First-principles data

RuLa2C4 (No. 72)
functional: r²SCAN
Ru quadrupolar coupling constant CQ (absolute value): 111 MHz
Ru NQR frequency ν_NQR (highest line): 31.8 MHz

Sc3Ru3SiSb2 (P-62m)
functional: r²SCAN
Ru quadrupolar coupling constant CQ (absolute value): 26.5 MHz
Ru NQR frequency ν_NQR (highest line): 7.64 MHz
Vzz(Si): -1.28 ×10²¹ V/m²
Si-site field-gradient asymmetry parameter: 0.00
Vzz(Sb): -9.13 ×10²¹ V/m²
Sb-site field-gradient asymmetry parameter: 0.00